Simulation summary

crystal & theory & remark & result \\
\hline
amorphous Sn9Ge5Se86 & r2SCAN with HSE06's shift & a learned potential made the glass; this method failed a lab check: Tauc gap, between like materials & calculated Tauc gap 1.39 eV \\
non-crystalline Si$_{0.74}$B$_{0.26}$O$_{0.95}$N$_{0.61}$ & r2SCAN with HSE06's shift & a learned potential made the glass & calculated Tauc gap 5.15 eV; refractive index at 633 nm 1.680 \\